PBEsol ΔSCF on r2SCAN geometries predicts that the Te_Si–B_Si pair in Si (charge +1, atom: Si with 3 Si at 2.35 Å and 1 Te at 2.63 Å, 2.6 Å from the defect) (remark: such values missed their lab check; one k-point can split like atoms by about 0.3 eV; the frozen core may make Si's shifts 10 to 20% too large; less sure, as charge may have moved towards the hole) has a Si 2p core-level shift relative to the perfect crystal of 0.89 eV.